DFT results

## platinum niobium selenide (PtNb2Se6) (No. 12), at p = 3 GPa
r2SCAN+D3(BJ) results
density of states within about 0.2 eV of the Fermi level: 0.176 states/eV per atom